DFT results

| Compound | System | Functional | Remark | (0/-1) charge transition level above the VBM of amorphous InGaZnO4 [eV] |
|---|---|---|---|---|
| N on O's site with added F near the interface of amorphous SiO2 on amorphous InGaZnO4 (model 2) | 3.5 Å into the amorphous InGaZnO4 from interface 1 | TASK | one site in one model; a metastable level in HSE06; includes a wider rearrangement of the stack; its depth differs with its charge; the same calculation in HSE06 missed its lab check | 1.07 |